According to r2SCAN, Mg5WRh6 (Immm) has a reflectance (450 nm) of 56 %, a reflectance (550 nm) of 56 %, a reflectance (633 nm) of 55 % and a reflectance (650 nm) of 55 %.
At the r2SCAN level, GaNi₄V (C2/m) shows a reflectance (450 nm) of 63 %, a reflectance (550 nm) of 67 %, a reflectance (633 nm) of 63 % and a reflectance (650 nm) of 62 %.